Simulation summary

Crystal & Space group & System & Theory & Result \\
\hline
MoSnW & I4/mmm, tetragonal & - & HSE06 & heat of formation 0.0 eV atom⁻¹ \\
TaSi2C3 & P3m1 & +2% uniaxial strain along [0001] & N12 & atomic volume 11 Å3/atom \\
In3AlN4 & P-43m & -1% biaxial strain in the (001) plane & HSE06 & calculated band gap 1.5 eV \\
Al$_{6}$N$_{5}$P & P31m, trigonal & (0001) biaxial strain, ε = +1.2% & LAK & calculated band gap 4.1 eV \\
Cl$_{6}$Mo & P$\bar{3}$1m, trigonal & - & PET-OMAD-S+D3(BJ) (machine-learned potential) & atomic volume 22 Å3/atom \\
PtSrZn & P4/nmm, tetragonal & - & PET-MAD-S 1.6 (machine-learned potential) & shear modulus (VRH average) 24.07 GPa; isotropic Young's modulus in the Voigt–Reuss–Hill (VRH) scheme 63.14 GPa; c$_{11}$ 92.24 GPa; c$_{12}$ 29.88 GPa; c$_{13}$ 47.86 GPa; c$_{33}$ 68.13 GPa \\
CuPt$_{2}$W & P4/mmm, tetragonal & - & EAM (force field) & atomic volume 15 Å3/atom \\
CdPb$_{6}$Te$_{7}$ & I4/mmm, tetragonal & - & HSE06 & a-axis length 4.581 angstrom; lattice parameter c 45.01 angstrom; ρ$_{calc}$ 7.908 g cm⁻³; avg. NN distance r$_{NN}$ 3.148 angstrom \\